First-principles data

mBEEF predicts that CAl4Br6O (R3m) (on the lattice of CAl4Cl6O) has a reciprocal of the direction-averaged inverse hole effective mass of 1.248 m_e.
hybrid DFT (HSE06) gives Zr₃VS₂Se₆ (P3m1) a net spin moment of 0.08 Bohr magnetons per atom.
DFT (r2SCAN) predicts that Fe₃As₂O₈ (P1̄) has a largest on-site spin moment of 3.481 Bohr magnetons.
hybrid DFT (HSE06) predicts that CsKTeSe (P3m1) (-1.2% [112̄0] uniaxial strain) has a theoretical minimum direct band gap of 1.778 eV, a reciprocal of the direction-averaged inverse hole effective mass of 1.820 m_e, an E_strain of 0.337 meV per atom and a longitudinal stress in uniaxial tension (+) or compression (−) of -0.183 GPa.